Computed values

When Ge on C's site in 4H-SiC (space group P63mc) (4H polytype, hexagonal (h) C site, neutral, 1e20 defects/cm³) is calculated with r²SCAN + T-matrix and Boltzmann transport (remark: this method missed its lab check), the mean phonon scattering rate at 2 THz due solely to defect-induced IFC changes is 0.068 ns⁻¹, the mean phonon scattering rate at 3 THz due solely to defect-induced IFC changes is 0.35 ns⁻¹, the mean phonon scattering rate at 4 THz due solely to defect-induced IFC changes is 1.2 ns⁻¹, the mean phonon scattering rate at 6 THz due solely to defect-induced IFC changes is 8.9 ns⁻¹, the mean phonon scattering rate at 8 THz due solely to defect-induced IFC changes is 99 ns⁻¹ and the mean phonon scattering rate at 12 THz due solely to defect-induced IFC changes is 72 ns⁻¹.